Computed values

[r²SCAN + T-matrix and Boltzmann transport] bixbyite In2O3 (Ia-3), C on In's site, C2-symmetric In site, charge +1, C relaxed off the site, like an interstitial beside a vacancy, no free-carrier scattering, 1e20 defects/cm³ (remark: this method missed its lab check on dopants that give free carriers; rough, as an atom is too loosely held to be harmonic): mean phonon-defect scattering rate at 0.5 THz (mass perturbation only) = 0.012 ns⁻¹, mean phonon-defect scattering rate at 1 THz (mass perturbation only) = 0.18 ns⁻¹, mean phonon-defect scattering rate at 1.5 THz (mass perturbation only) = 0.83 ns⁻¹, mean phonon-defect scattering rate at 2 THz (mass perturbation only) = 2.4 ns⁻¹, mean phonon-defect scattering rate at 3 THz (mass perturbation only) = 11 ns⁻¹, mean phonon-defect scattering rate at 4 THz (mass perturbation only) = 35 ns⁻¹